First-principles data

Within PET-MAD-S 1.6 (machine-learned potential), Al$_4$CuRu [R-3m] is found to have a lowest zone-centre optic mode frequency (negative when imaginary) of 99.98 cm-1.
CdAlPSe [R3m] was studied in DFT-PBEsol, where its lowest zone-centre optic mode frequency (negative when imaginary) equals 60.10 cm-1, its relative permittivity ε$_r$ (electronic contribution, averaged over directions) equals 8.017, its average lattice thermal conductivity at room temperature equals 11.31 W/m·K, its 300 K lattice thermal conductivity (LTC) transverse to the c axis equals 12.03 W/m·K, its c-axis lattice thermal conductivity at room temperature equals 9.875 W/m·K and its mean phonon thermal conductivity κ$_{ph}$ at room temperature, excluding phonon-isotope scattering equals 11.68 W/m·K.
Within DFT-PBEsol, Cu$_4$CoTa [F-43m] is found to have a lowest zone-centre optic mode frequency (negative when imaginary) of 80.01 cm-1.
ordered In$_{0.4}$Al$_{0.6}$Sb [R3m] was studied in DFT-PBEsol, where its lowest zone-centre optic mode frequency (negative when imaginary) equals 26.98 cm-1, its average lattice thermal conductivity at room temperature equals 11.74 W/m·K, its 300 K lattice thermal conductivity (LTC) transverse to the c axis equals 13.44 W/m·K and its mean phonon thermal conductivity κ$_{ph}$ at room temperature, excluding phonon-isotope scattering equals 11.85 W/m·K.
Ti$_2$PbCaO$_6$ [Pmm2] was studied in DFT-PBEsol, where its lowest zone-centre optic mode frequency (negative when imaginary) equals 81.12 cm-1, its relative permittivity ε$_r$ (electronic contribution, averaged over directions) equals 5.650, its average lattice thermal conductivity at room temperature equals 3.246 W/m·K, its mean phonon thermal conductivity κ$_{ph}$ at room temperature, excluding phonon-isotope scattering equals 3.253 W/m·K and its n$_{avg}$ (long-wavelength limit, mean over directions) equals 2.377.
YScPd2 [Fm-3m] was studied in DFT-r2SCAN, where its lowest zone-centre optic mode frequency (negative when imaginary) equals 67.36 cm-1 and its 300 K electron mean free path equals 6.896 nm.
Within PET-OMat-S (machine-learned potential), Zr$_3$TaCN$_3$ [P4mm] is found to have a lowest zone-centre optic mode frequency (negative when imaginary) of 109.9 cm-1.
Within DFT-r2SCAN, HfS$_2$ [C2/m] is found to have a lowest zone-centre optic mode frequency (negative when imaginary) of 59.18 cm-1, an average lattice thermal conductivity at room temperature of 4.682 W/m·K and a mean phonon thermal conductivity κ$_{ph}$ at room temperature, excluding phonon-isotope scattering of 4.701 W/m·K.
Within DFT-r2SCAN, B2 PdCu [Pm-3m] (-0.5% biaxial strain in the (111) plane) is found to have a lowest zone-centre optic mode frequency (negative when imaginary) of 211.0 cm-1.
Zn$_3$CdBeSe$_5$ [Imm2] was studied in DFT-PBEsol, where its lowest zone-centre optic mode frequency (negative when imaginary) equals 39.85 cm-1.
Within DFT-HSE06, ordered ZnS$_{0.8}$Te$_{0.2}$ [P3m1] (-3% uniaxial strain along [1-100], other dimensions held) is found to have a lowest zone-centre optic mode frequency (negative when imaginary) of 22.60 cm-1.
Within DFT-PBEsol, anti-ThCr2Si2-type BiGd$_2$O$_2$ is found to have a lowest zone-centre optic mode frequency (negative when imaginary) of 57.58 cm-1.
LiNaS [F-43m] was studied in DFT-PBEsol, where its lowest zone-centre optic mode frequency (negative when imaginary) equals 242.4 cm-1, its relative permittivity ε$_r$ (electronic contribution, averaged over directions) equals 3.695, its n$_{avg}$ (long-wavelength limit, mean over directions) equals 1.922 and its Δn (n$_e$ − n$_o$) equals 0.000.
ZrSrF$_6$ [Fm-3m] was studied in DFT-PBEsol (remark: doubtful), where its lowest zone-centre optic mode frequency (negative when imaginary) equals 29.82 cm-1.
Within DFT-r2SCAN, NaLaVO4 [P4/nmm] (-2.25% uniaxial strain along [001], other dimensions held) (remark: not the ground state) is found to have a lowest zone-centre optic mode frequency (negative when imaginary) of 69.13 cm-1.
Within DFT-PBEsol, LaTaN2O [Ima2] is found to have a lowest zone-centre optic mode frequency (negative when imaginary) of 24.96 cm-1, a relative permittivity ε$_r$ (electronic contribution, averaged over directions) of 10.46 and a n$_{avg}$ (long-wavelength limit, mean over directions) of 3.234.
Within HSE06+D3, MgGeO3 [P21/m] is found to have a lowest zone-centre optic mode frequency (negative when imaginary) of 88.61 cm-1.
Within DFT-HSE06, YScGa2N4 [P4/mmm] (on the lattice of YScIn2N4) is found to have a lowest zone-centre optic mode frequency (negative when imaginary) of -266.6 cm-1.
ordered Sn$_{0.25}$Ge$_{0.125}$Si$_{0.625}$ [P3m1] (-1.6% biaxial strain in the (0001) plane) was studied in DFT-PBEsol, where its lowest zone-centre optic mode frequency (negative when imaginary) equals 43.77 cm-1.
Within EAM (force field), 2H-Ag (-2% biaxial strain in the (11-20) plane) is found to have a lowest zone-centre optic mode frequency (negative when imaginary) of 79.94 cm-1.
V2Ni2PtPd [Pmm2] (-1% biaxial strain in the (100) plane) was studied in CHGNet 0.3.0 (machine-learned potential), where its lowest zone-centre optic mode frequency (negative when imaginary) equals 33.75 cm-1.
Within DFT-PBEsol, Sn$_2$TiHfC$_4$ [P3m1] (-2% biaxial strain in the (11-20) plane) is found to have a lowest zone-centre optic mode frequency (negative when imaginary) of 53.85 cm-1.
NiPd$_2$RuGe$_2$ [P-4m2] (+0.5% uniaxial strain along [001]) was studied in DFT-r2SCAN, where its lowest zone-centre optic mode frequency (negative when imaginary) equals 73.04 cm-1.
HgBa$_2$O$_2$Br$_2$ [C2/m] (+1.2% uniaxial strain along [001]) was studied in DFT-r2SCAN, where its lowest zone-centre optic mode frequency (negative when imaginary) equals 60.85 cm-1, its relative permittivity ε$_r$ (electronic contribution, averaged over directions) equals 3.609 and its n$_{avg}$ (long-wavelength limit, mean over directions) equals 1.900.
Ga$_2$CaAs$_2$O$_7$ [R32] was studied in MACE-MPA-0 (machine-learned potential), where its lowest zone-centre optic mode frequency (negative when imaginary) equals -62.54 cm-1.
Within DFT-PBEsol, ordered Cd$_{0.25}$Zn$_{0.75}$Se [R3m] (at 3 GPa) is found to have a lowest zone-centre optic mode frequency (negative when imaginary) of 28.75 cm-1.
ZnAuLa [P-6m2] was studied in DFT-PBEsol, where its lowest zone-centre optic mode frequency (negative when imaginary) equals 90.01 cm-1.
Sn$_2$VTa [I4mm] was studied in PET-OMAD-S (machine-learned potential), where its lowest zone-centre optic mode frequency (negative when imaginary) equals 69.98 cm-1.
Within PET-MAD-S 1.6 (machine-learned potential), Au$_5$Pt [C2/m] (at 4 GPa) is found to have a lowest zone-centre optic mode frequency (negative when imaginary) of 59.84 cm-1.
Within DFT-r2SCAN, double perovskite TaAlSr$_2$O$_6$ (-1.2% uniaxial strain along [001]) is found to have a lowest zone-centre optic mode frequency (negative when imaginary) of 27.36 cm-1.
H$_2$Sn$_2$SOI$_2$ [Cm] was studied in r2SCAN+rVV10, where its lowest zone-centre optic mode frequency (negative when imaginary) equals -67.80 cm-1.
Rh2FeAl [P4/mmm] was studied in MACE-MPA-0 (machine-learned potential), where its lowest zone-centre optic mode frequency (negative when imaginary) equals 119.6 cm-1.